PBEsol gives MgPd4Zn3 [P4/mmm] a formation energy per atom of -0.62 eV atom⁻¹.